First-principles data

r²SCAN gives interstitial H near the interface of nitrided SiO2 on the polar faces of 4H-SiC (4.9 Å into the 4H-SiC from interface 1, the Si face, (0001), of 4H-SiC against nitrided SiO2, bonded to 1 C + 1 Si at charge +1, bonded to 2 Si at charge -1) (remark: one site in one model; shallow levels aren't counted; its depth differs with its charge) a stable charge with the Fermi level at the VBM of 4H-SiC of 1 e and a stable charge with the Fermi level at the CBM of 4H-SiC of -1 e.
TASK predicts that interstitial H near the interface of Al2O3 on 4H-SiC(0001) (3.7 Å into the amorphous Al2O3 from interface 1, the Si face, (0001), of 4H-SiC against Al2O3, bonded to 1 O at charge +1, bonded to 2 Al at charge -1) (remark: one site in one model; shallow levels aren't counted; its depth differs with its charge) has a stable charge with the Fermi level at the VBM of 4H-SiC of 1 e and a stable charge with the Fermi level at the CBM of 4H-SiC of -1 e.